DFT results

With HSE06, we obtain for a Mo(Hf) center in monoclinic hafnium(IV) oxide (P2₁/c) (charge -2, spin 1, about C1 symmetry, nucleus: O with 3 Hf at 2.07 to 2.12 Å, 2.65 Å from the atom with the most spin) (remark: this charge is never the stable one) an integrated p spin density inside the atomic PAW sphere of 0.027 electrons.